compound & space group & theory & remark & formation energy per atom [eV/atom] \\
\hline
Mg2Hg2S3Te & Cm, no. 8 & PET-OMAD-S (machine-learned potential) & - & -0.7 \\
TiCrMn2S6 & R3, no. 146 & PBEsol & not the ground state & -0.9 \\